compound  case  functional  remark  isotropic ¹¹⁵In hyperfine coupling [MHz]  principal ¹¹⁵In hyperfine value (smallest in size) [MHz]  principal ¹¹⁵In hyperfine value (middle in size) [MHz]  principal ¹¹⁵In hyperfine value (largest in size) [MHz]
amorphous multicomponent oxide with In, Ga and Zn cations in a mole ratio of 1:3:2  In atom (neighbours O at 2.10, 2.17, 2.23, 2.25, 2.33 and 2.33 Å; nearest metal Zn at 3.27 Å; 5.01 Å from the defect) at an O vacancy (charge +1; the missing O was bonded to 2 Ga and 1 Zn; nearest metals Ga at 1.7 Å, Ga at 1.7 Å, Zn at 2.6 Å, Ga at 3.3 Å and Zn at 3.5 Å)  HSE06 on r2SCAN geometries  not checked against measurements; a learned potential made the glass; this method's Ga and In couplings were 30 to 70% too small in two measured radicals; the isotropic part lacks core polarization; this form is never the stable one in HSE06  80.5  77.9  78.2  85.4